amorphous In-Ga-Zn-O (In:Ga:Zn = 1:3:2), O atom (bonded to 1 In, 1 Ga and 2 Zn; 3.38 Å from the defect) at an O vacancy holding one H (charge +1; as H on metal; the missing O was bonded to 2 In, 1 Ga and 1 Zn; nearest metals In at 2.0 Å, Zn at 2.1 Å, In at 2.4 Å, Ga at 3.0 Å and Ga at 3.3 Å) / LAK on r2SCAN geometries (remark: such values missed their lab check; a learned potential made the glass) / ¹⁷O quadrupolar coupling constant C_Q: 3.20 MHz
pristine RuO2(110), ordered monolayer of the phosphonic acid C12H27O3P (R-PO(OH)2 → RPO3H* + H*, R = dodecyl, H* on a surface anion) / optB88-vdW on rev-vdW-DF2 geometries (remark: this kind of calculation missed its lab check; r2SCAN+rVV10's magnetism here may be an artefact; at one density or more, not every molecule is bonded to the surface; at one density or more, protons moved, so the layer isn't quite the equation's product; at one density or more, without spin, though the layer may be magnetic; at one density or more, a proton has passed between the heads, so the equation gives their average form) / surface coverage that minimizes the energy per molecule (out of 2.55, 3.4 and 5.1): 2.55 molecules/nm²
(Zn, Hf)-codoped w-AlN with Zn on 8.33% and Hf on 8.33% of cation sites, (0001) film, in-plane biaxial strain 0%, a single quasi-random Al40Zn4Hf4N48 configuration, best (lowest) unconstrained path found for reversing P in 48 f.u. / r2SCAN (remark: not checked against measurements) / ΔE_sw (switching barrier): 80.0 meV per formula unit
monoclinic ZrO2 in P21/c, titanium at the zirconium position paired with yttrium at the zirconium position, charge state -1 / r2SCAN (remark: such values missed their lab check) / initial-state O 1s core-level binding energy shift relative to the pristine crystal for an atom 4.2 Å from the defect center: -0.39 eV
dissociation of adsorbed (CH3)3CNH2 into adsorbed CH3C(CH2)(CH3)NH2 and H on Cl-precovered Ru(0001) (5.9 Cl atoms per nm²), surface cell area 1.02 nm² / harmonic transition-state theory on rev-vdW-DF2 (remark: this method missed its lab check on clean surfaces' barriers; may be too fast, as any rise to the separated fragments isn't counted) / log10 of the forward rate constant in s⁻¹ at 200 °C: 4.1 / log10 of the forward rate constant in s⁻¹ at 300 °C: 5.5 / log10 of the forward rate constant in s⁻¹ at 400 °C: 6.5
amorphous gallium zinc oxide with an atomic Ga:Zn ratio of 1:2, O atom (neighbours Zn at 1.87 Å (which has 3 O), Zn at 2.01 Å (4 O), Zn at 2.03 Å (3 O), Zn at 2.03 Å (5 O); 2.61 Å from the defect) at an O vacancy holding one H (charge +1; as H on metal; the missing O was bonded to 4 Zn; nearest metals Zn at 1.7 Å, Zn at 1.9 Å, Zn at 2.1 Å, Zn at 2.4 Å and Zn at 3.4 Å) / HSE06 on r2SCAN geometries (remark: such values missed their lab check; a learned potential made the glass) / ¹⁷O quadrupolar coupling constant C_Q: -3.35 MHz / asymmetry parameter η of the electric field gradient tensor: 0.71
gas-phase reaction IrHCl2 → IrCl + HCl / CCSD(T)//PBE0-D3(BJ) (remark: not checked against measurements; the saddle lies below the separated products; the program warned about an electronic state) / one-step activation enthalpy at 298 K: 140.8 kJ mol⁻¹
Hf0.25Zr0.75O2 + 6.25 at.% Al (cation basis), orthorhombic Pbca, antipolar, with 1.56% of O sites empty to balance the dopant charge, fully relaxed, single Zr23Hf7Al2O63 SQS / LDA (remark: not checked against measurements) / energy relative to the polar orthorhombic Pca2_1 phase: 2.7 meV per formula unit
wurtzite GaN in P63mc, Mn on Ga's site next to a vacancy of N, charge +2, spin 3/2, about Cs symmetry, nucleus: Ga with 3 N at 1.89 Å, 3.45 Å from the atom with the most spin / DD-PBE0 on HSE06 geometries (remark: may be spin-contaminated; the isotropic part lacks core polarization) / gallium-69 contact hyperfine constant: -2.54 MHz / dipolar hyperfine coupling T(⁶⁹Ga) (A∥ = A_iso + 2T): -7.18 MHz
CH3 on the Ir(211) surface at a hexafluoroacetylacetonate precoverage of 1.6 nm⁻², 1.82 nm² cell, hfac: hexafluoroacetylacetonate / optB88-vdW//rev-vdW-DF2 (remark: the same calculation in rev-vdW-DF2 missed its lab check on clean surfaces) / ΔE_ads (negative for stable adsorption): -2.66 eV
single Co impurity atom in H-free SiOC glass with 9% C, q = 0, mean over supercells / r2SCAN (remark: not checked against measurements; the glass is a bond-switching model; an electronic state is unsure) / energy barrier to migrate 10 Å from the most stable site: 2.13 eV
InP (F-43m) with Ga on 6.25% of the In sites (1.2×10²¹ cm⁻³), periodic array of neutral dopants, at the undoped r2SCAN+rVV10 lattice, no spin-orbit coupling / r2SCAN (remark: not checked against measurements) / conduction band velocity normalized to the undoped band's at the level one electron per dopant would reach (corrected for the dopant array's band folding): 1 / unfolded conduction band (CB) weight at the Fermi level for an electron density equal to the dopant density: 95 % / contribution of gallium orbitals to the conduction band at the hypothetical Fermi surface for one electron per dopant: 5.0 % / replaced-atom character of the undoped conduction band at the energy corresponding to a filling of one electron per dopant: 3.7 %
chlorinated monoclinic HfO2(-111), with 9.2 Cl per nm², ligand transfer Cl* + SiI(CH3)3 → I* + SiCl(CH3)3, which hands I to a top Hf atom (originally bonded to 4 O and 3 Cl), 1.31 nm² cell / transition-state theory on RPBE//r2SCAN+rVV10 (remark: r2SCAN+rVV10 missed its lab check on barriers; a lower path may exist; includes the strain of a crowded layer) / log10 of the reaction rate per free site (s⁻¹) from the gas at 1 Torr and 150 °C: -35.1 / log10 of the reaction rate per free site (s⁻¹) from the gas at 1 Torr and 250 °C: -28.4 / log10 of the reaction rate per free site (s⁻¹) from the gas at 1 Torr and 350 °C: -23.8
the gas-phase ion-pair formation e⁻ + Zr(NH2)2(NMe2) → Zr(NH2)2⁻ + NMe2⁺ (rearranged) + e⁻ / ωB97M-V//ωB97X-D3(BJ) (remark: not checked against measurements) / thermochemical threshold E_th(0 K): 9.22 eV
amorphous HfO2 on amorphous InGaZn4O7, Zn vacancy with added H (charge +2; spin moment 1 μB; 2.5 Å into the amorphous InGaZn4O7 from the interface; nearest its centre are O at 1.4 Å, Ga at 1.4 Å and O at 1.9 Å) in a stack / PBEsol on HSE06 geometries (remark: atoms' shifts narrowly missed their lab check; one small model of the interface; includes a wider rearrangement of the stack; atoms move off their sites; the passivant doesn't stay bonded at the defect) / initial-state Zn 2p binding energy shift due to the defect, for a single atom 4.0 Å from the defect centre: -0.26 eV / initial-state O 1s binding energy shift due to the defect, for a single atom 4.0 Å from the defect centre: -0.38 eV / initial-state O 1s binding energy shift due to the defect, for a single atom 4.1 Å from the defect centre: 0.10 eV / initial-state Zn 2p binding energy shift due to the defect, for a single atom 4.2 Å from the defect centre: 0.17 eV / initial-state O 1s binding energy shift due to the defect, for a single atom 4.3 Å from the defect centre: 0.16 eV / initial-state In 3d binding energy shift due to the defect, for a single atom 4.6 Å from the defect centre: 0.31 eV
amorphous indium gallium oxide with an atomic In:Ga ratio of 2:1, O atom (bonded to 1 In and 2 Ga; 2.95 Å from the defect) at an O vacancy holding one H (charge +1; as H on metal; the missing O was bonded to 4 In; nearest metals In at 2.2 Å, In at 2.2 Å, In at 2.5 Å, In at 2.6 Å and Ga at 3.6 Å) / HSE06 on r2SCAN geometries (remark: such values missed their lab check; a learned potential made the glass) / ¹⁷O quadrupolar coupling constant C_Q: 5.75 MHz